Formula & Symmetry & Case & experiment & Method & Remark & Result \\
\hline
CuSbYb & No. 36 & Bi$_{Sb}$ defect, 1 of 8 replaced & - & PBEsol & - & cell parameter a 4.473 angstrom; b 7.749 angstrom; c-axis lattice parameter 7.225 angstrom; average of the 3 shortest interatomic distances from the doping site 2.706 angstrom; atomic volume change ΔΩ/Ω$_0$ 0.866 % \\
CuO$_6$Y$_3$ & No. 2 & Er$_{Y}$ defect (6-fold site), 1 of 9 replaced & - & PBEsol & - & cell parameter a 3.557 angstrom; b 5.359 angstrom; c-axis lattice parameter 6.781 angstrom; average of the 6 shortest interatomic distances from the doping site 2.243 angstrom; atomic volume change ΔΩ/Ω$_0$ -0.191 % \\
HfMo$_3$Si$_8$Ti$_4$ & No. 25 & - & - & r²SCAN & - & cell parameter a 3.126 angstrom; b 8.066 angstrom; c-axis lattice parameter 9.528 angstrom \\
BIn$_3$N$_4$ & No. 186 & P$_{N}$ defect (site 1 of 2), 1 of 16 replaced & - & r²SCAN & - & cell parameter a 6.687 angstrom; c-axis lattice parameter 5.402 angstrom; average distance from the impurity site to its closest neighbour 1.996 angstrom; atomic volume change ΔΩ/Ω$_0$ 3.984 % \\
Mn$_3$N$_2$ & No. 139 & - & a = 2.974, c = 12.126 Å (tetragonal) & PBEsol & - & cell parameter a 2.815 angstrom; c-axis lattice parameter 11.57 angstrom \\
1T-SiTe$_2$ & - & Sb$_{Te}$ defect, 1 of 36 replaced & - & r2SCAN+D3(BJ) & - & cell parameter a 3.772 angstrom; c-axis lattice parameter 6.743 angstrom; average of the 3 shortest interatomic distances from the doping site 2.711 angstrom; atomic volume change ΔΩ/Ω$_0$ -0.372 % \\
CaYS2 & P63/mmc & - & - & r²SCAN & - & cell parameter a 3.908 angstrom; c-axis lattice parameter 13.36 angstrom \\
FeMn$_3$S$_6$ & No. 148 & Ni$_{Mn}$ defect (site 1 of 2), 1 of 9 replaced & - & r²SCAN & doubtful & cell parameter a 6.017 angstrom; c-axis lattice parameter 16.72 angstrom; average of the 6 shortest interatomic distances from the doping site 2.383 angstrom; atomic volume change ΔΩ/Ω$_0$ -1.453 % \\